Ta6NiGa2 (P-62m) / r²SCAN / absorption of a small sphere in water (400 to 700 nm): 12 μm²/μm³ / absorption of a small sphere in water (700 to 1350 nm): 3.9 μm²/μm³
monoclinic Ca-Cu-Ag compound CaCuAg (P2_1/c) / r²SCAN / unscreened plasma energy of free electrons: 4.45 eV / least unscreened plasma energy over polarisations: 3.97 eV / lowest plasmon: 8.52 eV / plasmonic quality −ε1/ε2 at 633 nm: 1.0 / sunlight absorbed by an opaque piece: 30 % / daylight through a 10 nm film: 41 %